First-principles data

- YbCoGa5 in P4/mmm: DFT-r2SCAN colour CIELAB (L*) 79, colour CIELAB (a*) 0.00, colour CIELAB (b*) -7, colour CIELAB (C*) 7
- Zr2PtSi2 in C2/m: DFT-r2SCAN colour CIELAB (L*) 76, colour CIELAB (a*) 0.00, colour CIELAB (b*) 5, colour CIELAB (C*) 5
- Y2RhPtIn4 in Amm2: DFT-r2SCAN colour CIELAB (L*) 76, colour CIELAB (a*) 3, colour CIELAB (b*) 0.00, colour CIELAB (C*) 3
- Ta2RuB2 in #127: DFT-r2SCAN colour CIELAB (L*) 78, colour CIELAB (a*) -1, colour CIELAB (b*) 6, colour CIELAB (C*) 6
- Y2ScAlO in #123: DFT-r2SCAN colour CIELAB (L*) 81, colour CIELAB (a*) -2, colour CIELAB (b*) 7, colour CIELAB (C*) 8
- CuAu6Zn8 in #148: DFT-r2SCAN colour CIELAB (L*) 86, colour CIELAB (a*) -3, colour CIELAB (b*) 5, colour CIELAB (C*) 6
- Zr3Cu4 in #139: DFT-r2SCAN colour CIELAB (L*) 79, colour CIELAB (a*) -1, colour CIELAB (b*) -1, colour CIELAB (C*) 1
- LaNi2Ge3 in #139: DFT-r2SCAN colour CIELAB (L*) 73, colour CIELAB (a*) 1, colour CIELAB (b*) 1, colour CIELAB (C*) 1
- Ti2RhPt5 in Pbam: DFT-r2SCAN colour CIELAB (L*) 83, colour CIELAB (a*) 1, colour CIELAB (b*) -5, colour CIELAB (C*) 5
- TaSe2 in R-3m: r2SCAN+rVV10 colour CIELAB (L*) 67, colour CIELAB (a*) 8, colour CIELAB (b*) 24, colour CIELAB (C*) 26
- BaSr2CaAg in #123: DFT-r2SCAN colour CIELAB (L*) 79, colour CIELAB (a*) -8, colour CIELAB (b*) 6, colour CIELAB (C*) 10
- TiNiAl in #189: DFT-r2SCAN colour CIELAB (L*) 81, colour CIELAB (a*) -1, colour CIELAB (b*) 4, colour CIELAB (C*) 4
- HfZrN2 in P63/mmc: DFT-r2SCAN colour CIELAB (L*) 85, colour CIELAB (a*) 0.00, colour CIELAB (b*) 7, colour CIELAB (C*) 7
- Zr2MnSi2 in P4/mbm: DFT-r2SCAN colour CIELAB (L*) 74, colour CIELAB (a*) 2, colour CIELAB (b*) 2, colour CIELAB (C*) 3
- CuAu4Zn3 in #139: DFT-r2SCAN colour CIELAB (L*) 87, colour CIELAB (a*) 9, colour CIELAB (b*) 15, colour CIELAB (C*) 18
- Y4RuAl12 in Im-3m: DFT-r2SCAN colour CIELAB (L*) 79, colour CIELAB (a*) -2, colour CIELAB (b*) 0.00, colour CIELAB (C*) 2
- Y2GaSn in #38: DFT-r2SCAN colour CIELAB (L*) 72, colour CIELAB (a*) -2, colour CIELAB (b*) 2, colour CIELAB (C*) 2
- EuPd3S4 in #223: DFT-r2SCAN colour CIELAB (L*) 71, colour CIELAB (a*) 2, colour CIELAB (b*) 2, colour CIELAB (C*) 3
- Ag2Ga4Al3 in #12: DFT-r2SCAN colour CIELAB (L*) 90, colour CIELAB (a*) 0.00, colour CIELAB (b*) 0.00, colour CIELAB (C*) 0.00
- Ti5B6 in #65: DFT-r2SCAN colour CIELAB (L*) 74, colour CIELAB (a*) 1, colour CIELAB (b*) -1, colour CIELAB (C*) 1
- Pd2HfSn in Pmmn: DFT-r2SCAN colour CIELAB (L*) 75, colour CIELAB (a*) 3, colour CIELAB (b*) 1, colour CIELAB (C*) 3
- In4SnBi in #51: DFT-r2SCAN colour CIELAB (L*) 93, colour CIELAB (a*) -1, colour CIELAB (b*) -1, colour CIELAB (C*) 1
- Y4Rh3Ge in #25: DFT-r2SCAN colour CIELAB (L*) 80, colour CIELAB (a*) 1, colour CIELAB (b*) 2, colour CIELAB (C*) 2
- SrAu2Sn in #62: DFT-r2SCAN colour CIELAB (L*) 81, colour CIELAB (a*) 0.00, colour CIELAB (b*) 3, colour CIELAB (C*) 4